| Crystal | Symmetry | Functional | Result |
|---|---|---|---|
| Te2As2Se | R-3m | MACE-MPA-0+D3(BJ) (machine-learned potential) | elastic constant C44 11.00 GPa; isotropic Poisson ratio (VRH) 0.298 |
| RbTlO | R3m | HSE06 | theoretical lowest direct bandgap 2.475 eV; shear modulus (VRH average) 11.02 GPa; Young's modulus E in the Hill approximation 28.89 GPa; elastic constant C11 44.42 GPa; elastic constant C12 24.52 GPa; elastic constant C13 10.50 GPa |